Compound & Symmetry & Case & Method & Result \\
\hline
theta-aluminium oxide & C2/m & $\mathrm{V_{Al}}$, site 4i at 0.09 0 0.3 & r2SCAN with HSE06 band edges & (2−/3−) charge transition level above the VBM 2.81 eV; (2−/3−) charge transition level below the CBM 3.75 eV \\
hexagonal monosodium phosphoramidate & P6$_{3}$ & $\mathrm{C_{N}}$ & r2SCAN with HSE06 band edges & (0/−) charge transition level above the VBM 2.27 eV; (0/−) charge transition level below the CBM 4.79 eV \\